First-principles data

HfRbBr3 (space group No. 194) was studied in DFT (LDA), where its lowest optical phonon frequency at Γ (imaginary shown as negative) equals -34.58 cm^-1.

BiNa2K (space group No. 59) was studied in PET-MAD-S 1.6 (machine-learned potential), where its lowest optical phonon frequency at Γ (imaginary shown as negative) equals 50.76 cm^-1.

Within PET-OMat-S (machine-learned potential), AgLiK2Br2Cl2 (space group No. 25) is found to have a lowest optical phonon frequency at Γ (imaginary shown as negative) of 28.71 cm^-1.

Al2GaIn2N5 (space group No. 119) was studied in PET-OMAD-S (machine-learned potential), where its lowest optical phonon frequency at Γ (imaginary shown as negative) equals 83.57 cm^-1.

Within MACE-MPA-0 (machine-learned potential), AuScBa2S6 (space group No. 225) is found to have a lowest optical phonon frequency at Γ (imaginary shown as negative) of -84.42 cm^-1.

HgZnSeTe (space group No. 156) was studied in Stillinger-Weber (force field), where its lowest optical phonon frequency at Γ (imaginary shown as negative) equals 22.04 cm^-1.

Sn3InNb2 (space group No. 43) was studied in PET-MAD-S 1.6 (machine-learned potential), where its lowest optical phonon frequency at Γ (imaginary shown as negative) equals -40.37 cm^-1.

Within PET-OMat-S (machine-learned potential), Cr3W2 (space group C2/m) is found to have a lowest optical phonon frequency at Γ (imaginary shown as negative) of 127.4 cm^-1.

Within DFT-PBEsol, ZnBa2SeO6 (space group No. 225) is found to have a lowest optical phonon frequency at Γ (imaginary shown as negative) of 132.1 cm^-1.

Within SevenNet-0 (machine-learned potential), Mn3Hg3Se2Te4 (space group No. 156) is found to have a lowest optical phonon frequency at Γ (imaginary shown as negative) of 12.26 cm^-1.

Within PET-OMAD-S (machine-learned potential), AlInZrHf (space group No. 99) is found to have a lowest optical phonon frequency at Γ (imaginary shown as negative) of 91.87 cm^-1.

Cd4Ba2Si3GeO14 (space group No. 6) was studied in MACE-MPA-0 (machine-learned potential), where its lowest optical phonon frequency at Γ (imaginary shown as negative) equals 45.45 cm^-1.